Simulation summary

| Formula | System | Method | Remark | Average bond length of 2-fold coordinated F at the negative polar surface [Å] | Mean QTAIM charge of F coordinated by 2 cations at the negative-polarization surface [e] | Average bond length of 2-fold coordinated O at the negative polar surface [Å] | Mean QTAIM charge of O coordinated by 2 cations at the negative-polarization surface [e] | Average bond length of 3-fold coordinated O at the negative polar surface [Å] | Mean QTAIM charge of O coordinated by 3 cations at the negative-polarization surface [e] |
|---|---|---|---|---|---|---|---|---|---|
| vacuum-separated HfO2 (111) slab containing 10 cation planes and constructed from the non-centrosymmetric orthorhombic structure (space group Pca2_1) | P ∥ c, F⁻(ads) on the P+ face and substitutional F_O on the P− face, 1 of each per 45 Å² cell | r²SCAN+rVV10 | not checked against measurements | 2.16 | -0.78 | 1.99 | -1.26 | 2.14 | -1.33 |